Computed values

| formula | system | method | remark | energy relative to the bulk rutile (P42/mnm) phase and free NH3 and H2O at 0 K [meV per cation] | E_rel of the parent bulk (ref. bulk rutile, P42/mnm) [meV per cation] |
|---|---|---|---|---|---|
| a free-standing (112) film of 6 cation layers cut from anatase (I41/amd) TiO2 | with 1 × (3 O replaced by 2 N) on each face per 29 Å² cell | LDA on r²SCAN+rVV10 geometries | not checked against measurements; these methods wrongly put other TiO2 phases below rutile | 1136.5 | -35.8 |